Computed values

kesterite CuZn2InS4
functional: HSE06
calculated band gap: 2.0 eV